Ta [Im-3m], under [111] uniaxial tensile stress; r2SCAN (remark: the structure may change to another form before the highest stress; past the first instability in r2SCAN); bond length d of the most stretched Ta–Ta pair at a tensile strain of 22.5%: 3.504 angstrom; bond length d of the most stretched Ta–Ta pair at a tensile strain of 25%: 3.576 angstrom; bond length d of the most stretched Ta–Ta pair at a tensile strain of 27.5%: 3.647 angstrom; bond length d of the most stretched Ta–Ta pair at a tensile strain of 30%: 3.719 angstrom; bond length d of the most stretched Ta–Ta pair at a tensile strain of 32.5%: 3.790 angstrom; bond length d of the most stretched Ta–Ta pair at a tensile strain of 35%: 3.862 angstrom